First-principles data

formula & space group & theory & result \\
\hline
ScMg2Ag & Cmcm & r2SCAN & abs(CQ) for Mg 3.33 MHz; max. NQR freq. (Mg) 0.984 MHz; principal component of the electric field gradient at the silver site 7.01 ×10²¹ V/m²; EFG asymmetry parameter η at the Ag site 0.30 \\
Al2O3 & P2_1/c & r2SCAN & electron effective mass mn* (density of states) 0.39 m_e; conduction-band effective DOS at 300 K 6.1e+18 per cm³; E_CB2 − E_CB1 1.16 eV; effective mass of a hole (m*h) 3.4 m_e; valence-band density-of-states effective mass 8.2 m_e; 300 K effective density of valence-band states NV 5.9e+20 per cm³ \\